Simulation summary

Q: What does DD-r²SCAN give for Sn_Al in α-Al2O3 (N↑ − N↓ equivalent to 0 μB at q = +1 and 1 μB at q = 0) (remark: one charge is never the lowest (negative U))?
A: The transition level above valence band (+1/0) is 7.19 eV and the transition level below conduction band (+1/0) is 2.96 eV.

Task: estimate the HSE06 on r²SCAN+rVV10 geometries result for antipolar o-HfO2 (Pbca) with Sn substituted at 6.25% of the cation sites (epitaxially strained to the (001) plane of the polar phase at +2% biaxial strain, in its own lowest-energy orientation, single Hf30Sn2O64 SQS) (remark: not checked against measurements).
Answer: energy relative to the polar Pca21 film -5.1 meV per formula unit

Q: What does r²SCAN+rVV10 give for ZrCl4 on an initially clean, non-crystalline HfO2 surface (coverage 0.84 × 10¹⁴ cm⁻², molecular state) (remark: not checked against measurements; partly dissociated, with a bond stretched by over 18%; one small patch, and a learned potential made the glass; at best metastable, as a reacted form is lower in r2SCAN+rVV10)?
A: The adsorption energy (negative if bound) is -3.70 eV.

Task: estimate the ωB97M-V/C-PCM//B3LYP-D4 result for the aqueous cleavage of the Si-Si bond of Si(OSiH3)2(SiH3)-SiH3 (a cluster model of silicon under its native oxide) by F⁻ (3 additional explicit H₂O, etchant at 1 mol L⁻¹, alternative pathway (associative) rather than the lowest found) (remark: this method missed its lab check; rough, as a constrained structure stands in for a saddle).
Answer: Gibbs energy barrier at 25 °C (largest rise from the reactants or any minimum reached first) 58.4 kJ/mol

Task: estimate the PBE0-D3(BJ)//ωB97X-D3(BJ) result for the gas-phase ion-pair formation e⁻ + TiPh(OMe)3 → Ti(OMe)3⁺ + Ph⁻ + e⁻ (remark: not checked against measurements).
Answer: thermochemical threshold energy at 0 K 8.49 eV

Task: estimate the B3LYP-D4/C-PCM result for the reaction of HF with In(OH)2(H2O)–NHIn(OH)2(H2O) (model compound for InN) that cleaves the In–N linkage in aqueous solution (3 additional explicit waters, etchant concentration 1 mol/L, via initial coordination of the entering group to the metal) (remark: this method missed its lab check; the metal has fewer neighbors than in many solids, so may react far more easily than its film; the metal may hold too few waters; ωB97M-V's barriers on metals are below measured ones; forms with a further bridge, which can be much lower, were left out).
Answer: Gibbs energy rise at 25 °C (between the two points that set ωB97M-V's barrier) 57.8 kJ/mol

Task: estimate the r²SCAN+rVV10 result for the reaction Hf-N + HCl → Hf-Cl + H-N of one molecule with one Hf-N bond in Hf2Si2O5N2 glass (at one 2.55 Å bond picked as typical, with the attacked Hf bonded to 3 N and 3 O, and the leaving N to 2 Si and 2 Hf at angles of 94°, 97° and 132° to the bond) (remark: a learned potential made the glass; the molecule falls apart with no barrier; the attacked bond doesn't fully break).
Answer: calculated gap of the cell at Γ (in the product) 3.02 eV

Q: What does HSE06 give for N on O's site with added H near the interface of amorphous Al2O3 on β-Ga2O3(-201) (1.1 Å into β-Ga2O3 from interface 1) (remark: one site in one model; shallow levels aren't counted; the passivant doesn't stay bonded at the defect; includes a wider rearrangement of the stack)?
A: The stable charge with the Fermi level at the VBM of β-Ga2O3 is 2 e and the stable charge with the Fermi level at the CBM of β-Ga2O3 is 0.00 e.

Task: estimate the LAK ΔSCF on r²SCAN geometries result for an O atom (neighbours Ga at 1.81 Å (which has 4 O), Ga at 1.88 Å (5 O), In at 2.16 Å (5 O); 2.51 Å from the defect) at an O vacancy holding one H (charge -1; as H on metal; the missing O was bonded to 1 In and 2 Ga; nearest metals Ga at 1.3 Å, Ga at 2.0 Å, In at 2.2 Å, Ga at 3.5 Å and Ga at 3.6 Å) in amorphous indium gallium oxide with an atomic In:Ga ratio of 1:5 (remark: not checked against measurements; a learned potential made the glass; metals trap two of the electrons, and in HSE06 such forms are almost never as stable as charge +1; without the cell's charged background, about 0.2 eV higher per unit of positive charge).
Answer: core-level O 1s binding-energy shift (relative to its element's mean in the defect-free film) -0.51 eV

Task: estimate the HSE06 ΔSCF on r²SCAN+rVV10 geometries result for a Hf atom (bonded to 6 C and 2 Cl, and to 2 O of the surface) of intact adsorbed HfCp2Cl2 on hydroxylated monoclinic ZrO2(-111), with 4.5 bridging OH per nm² (coverage 0.75 per nm²) (remark: its lab check passed, but had no case like this; partly dissociated, with a bond stretched by over 18%; its calibration, in a metal, may not carry over; at best metastable, as a reacted form is lower; a bond of the surface opens; less sure for a transition metal in a compound).
Answer: core-level Hf 4f7/2 binding energy (from the vacuum level of the adsorbate-free surface, calibrated to one measured line) 21.18 eV

Q: What does optB88-vdW//rev-vdW-DF2 give for SiH2I2 adsorbed on Si-terminated NbSi2(10-12) precovered with 3.9 N(CH3)2 per nm² (1.53 nm² cell) (remark: the same calculation in rev-vdW-DF2 missed its lab check on clean surfaces; an adsorbed state may be short-lived; it may split as it lands)?
A: The adsorption energy (negative if bound) is -0.51 eV.

Task: estimate the r2SCAN result for the recoil ejection of GeHSiF3 from the surface of H-terminated Si0.5Ge0.5(100)-(2×1) (one H per dimer atom) after addition of 3.3 HF per nm² (recoil group: whole GeHSiF3, direction: outward normal, Ge-Ge bonds to surface: 2, depth of group's Ge below highest atom: 3.13 Å, cell: 1.22 nm², temperature: 0 K).
Answer: mean length of its Ge-Ge bonds to the surface (before the kick) 2.44 Å, Ge-Si bond length within the group (before the kick) 2.37 Å, Ge-H bond length within the group (before the kick) 1.54 Å, mean F-Si bond length within the group (before the kick) 1.59 Å and total Bader charge of the group (before the kick) -0.14 e

Q: What does r²SCAN+rVV10 give for wurtzite-structure GaN containing 25 at.% beryllium and 25 at.% zirconium relative to total cations (fully relaxed Ga24Be12Zr12N48 supercell, one special quasi-random structure)?
A: The effective coordination number of Ga is 3.9, the mean bond length of Ga is 1.948 Å, the effective coordination number of Be is 3.5, the mean bond length of Be is 1.772 Å, the effective coordination number of Zr is 4.2 and the mean bond length of Zr is 2.086 Å.

Task: estimate the HSE06 result for the (F_O + Ca_Ga) complex in β-Ga2O3 (charge +1, spin 1/2, on the O site with 3 Ga at a mean 1.91 Å and the Ga site with 6 O at a mean 2.00 Å, about C1 symmetry, nucleus: Ga with 6 O at 1.94 to 2.08 Å, 4.4 Å from the atom with the most spin) (remark: the isotropic part lacks core polarization).
Answer: isotropic ⁶⁹Ga hyperfine coupling a -9.77 MHz and axial ⁶⁹Ga hyperfine coupling b (A∥ = a + 2b) 0.79 MHz

Task: estimate the PBEsol at r²SCAN's lattice result for the (O_i + Hf_Y) complex in cubic Y2O3 (charge state +1, C1 symmetry).
Answer: bond length O-O (at the defect) 1.472 Å

Task: estimate the LAK on r²SCAN geometries result for a Zn atom (bonded to 4 O; 2.80 Å from the defect) at interstitial H (charge +1; as a hydroxyl; nearest metals Zn at 2.3 Å, Ga at 2.4 Å, Zn at 2.8 Å, Ga at 3.0 Å and Ga at 3.1 Å) in amorphous Ga-Zn oxide (Ga:Zn = 2:1) (remark: such values missed their lab check; a learned potential made the glass).
Answer: quadrupole coupling C_Q of ⁶⁷Zn -9.2 MHz

Q: What does r2SCAN give for an O atom (bonded to 4 Zn; 2.99 Å from the defect) at an O vacancy with one H 2.5 Å away (charge -1; as H on metal; the missing O was bonded to 1 In and 3 Zn; the metals nearest to the vacant site are In at 1.6 Å, Zn at 1.8 Å, Zn at 1.8 Å, Zn at 2.1 Å and In at 3.4 Å) in amorphous indium zinc oxide with an atomic In:Zn ratio of 1:2 (remark: such values missed their lab check; a learned potential made the glass; it may ionize in a larger cell; metals trap two of the electrons, and in HSE06 such forms are almost never as stable as charge +1)?
A: The quadrupole coupling C_Q of ¹⁷O is 1.53 MHz and the field-gradient asymmetry η is 0.53.

Task: estimate the HSE06 ΔSCF result for an N atom (bonded to 1 H at 1.02 Å and 2 Si at 1.69 to 1.72 Å; 2.8 Å from the defect's centre; 2.8 Å into the amorphous Si3N4 from the interface at the Ga face (0001) of GaN) at an N dangling bond (backed by two Si and one Ga) (charge -1; 1.1 Å into the amorphous Si3N4 from the interface at the Ga face (0001) of GaN) in a stack of Si3N4 on polar-face GaN (remark: atoms' shifts narrowly missed their lab check; one small model of the interface).
Answer: core-level N 1s binding-energy shift (relative to the same atom without the defect) -0.82 eV

Q: What does PW6B95-D3(BJ)//ωB97X-D3(BJ) give for the gas-phase formation of W(OH)4Br and HBr from W(OH)3Br2 and H2O by protonolysis (remark: the same calculation in ωB97M-V missed its lab check on activation energies; strong spin-orbit coupling is left out)?
A: The transition-state enthalpy at 298 K (relative to the separated reactants, doublet path, step 1 of 2) is -8.6 kJ/mol.

Task: estimate the r2SCAN result for the (H_i + N_P) complex in zinc-blende GaP (charge -1, C2v symmetry, local vibrational mode: the 3rd highest of 6, a bend or wag of H across its bonds to Ga and Ga) (remark: the cell may be too small).
Answer: harmonic wavenumber 788 cm-1 and harmonic wavenumber (64-site cell, one k-point) 806 cm-1

Task: estimate the r2SCAN result for interstitial In (In_i) diffusion in N1 Nb2 in No. 162.
Answer: Bader charge of In (in the lowest state) -0.86 e, magnetic moment of In (in the lowest state) 0 μB, relaxation volume (in the lowest state) 28.1 Å³, shortest In-Nb distance (in the lowest state) 2.49 Å and shortest In-N distance (in the lowest state) 3.06 Å

Task: estimate the r²SCAN+rVV10 result for the ligand transfer F* + Hhfac → hfac* + HF, which hands hfac to the added Al atom (originally bonded to 5 F) on α-AlF3(01-12) with one added AlF3 unit (1.92 nm² cell).
Answer: zero-point correction to the activation barrier (from the adsorbed state) -0.10 eV, zero-point correction to the transition-state energy (relative to the separated reactants) -0.11 eV and zero-point correction to the adsorption energy before reaction -0.01 eV

Q: What does r2SCAN give for Cr migration by the vacancy mechanism in NiAl in Pm-3m (on Ni's site, paired with a vacancy of Ni) (remark: not checked against measurements; an upper bound; activation energies built on it missed their lab check)?
A: The migration barrier (in all three dimensions) is 2.89 eV and the top of the highest hop in which the guest moves (above the lowest guest-vacancy pair) is 2.28 eV.

Q: What does r²SCAN+rVV10//rev-vdW-DF2 give for the transfer of one hydrogen atom from CH3CN* to the surface, leaving CH2CN*, on Al/Co-terminated CoAl(110) at an initial coverage of 14.3 Al* per nm² (surface cell area 0.91 nm²) (remark: not checked against measurements; the slab's lower magnetic state isn't used)?
A: The reaction energy (each species adsorbed separately) is -0.31 eV.